{"compound": "(10-14)-oriented MgCl2 surface", "system": "reaction Mg* + Cl* + iPrOH(g) → Mg(OiPr)* + HCl(g) at a top Mg atom (originally bonded to 5 Cl), surface unit cell of 1.56 nm²", "method": "ωB97M-V//r2SCAN+rVV10", "remark": "not checked against measurements", "reaction energy of the ligand's uptake [eV]": 0.28}
{"compound": "low-density amorphous structure of InGaZnO4 at 5.24 grams per cubic centimetre", "system": "Ga atom (neighbours O at 1.81, 1.83 and 1.85 Å; H at 1.64 Å; nearest metal Zn at 2.74 Å; 1.64 Å from the defect) at an O vacancy holding one H (charge -1; as H on metal; the missing O was bonded to 2 Ga and 1 Zn; nearest metals Ga at 1.8 Å, Ga at 1.9 Å, Zn at 2.4 Å, Zn at 3.1 Å and Zn at 3.3 Å)", "method": "HSE06 on r2SCAN geometries", "remark": "such values missed their lab check; a learned potential made the glass; metals trap two of the electrons, and in HSE06 such forms are almost never as stable as charge +1", "quadrupole coupling C_Q of ⁷¹Ga [MHz]": -9.6, "field-gradient asymmetry η": 0.36}
{"compound": "reaction SnH3F(g) → SnH3(g) + F(g)", "method": "PBE0-D3(BJ)//ωB97X-D3(BJ)", "remark": "not checked against measurements", "bond dissociation energy at 0 K [eV]": 4.87}
{"compound": "diamond-cubic germanium", "system": "pair made of the vacancy and a fluorine interstitial (v_Ge–F_i), total magnetic moment 0 μB for q = +1 and 1 μB for q = 0", "method": "r²SCAN", "remark": "one charge would lose its carrier to a band; this method missed its lab check", "transition level above valence band (+1/0) [eV]": -0.10, "transition level below conduction band (+1/0) [eV]": 0.54}